Computed values

Task: estimate the HSE06 at r2SCAN's lattice result for N on O's site next to Si on Hf's site in HfZrO4 in Pc (polar orthorhombic phase, Hf and Zr in alternate (001) planes, charge +3, at a 3-fold site of O, C1 symmetry).
Answer: mean distance from N to 2 O neighbours (for the defect's N) 1.436 Å and mean distance from Si to 2 O neighbours (for the defect's Si) 1.697 Å

Task: estimate the PBEsol at r2SCAN's lattice result for N on O's site next to a vacancy of Y in cubic Y2O3 in Ia-3 (charge +1, C1 symmetry) (remark: the defect has a further local mode, which wasn't calculated).
Answer: mean distance from N to 2 O neighbours (for the defect's N) 1.365 Å

Task: estimate the HSE06 at r2SCAN's lattice result for N_O in A-type lanthanum oxide (charge +4, at a 4-fold site of O, C1 but nearly Cs symmetry).
Answer: mean distance from N to 2 O neighbours (for the defect's N) 1.348 Å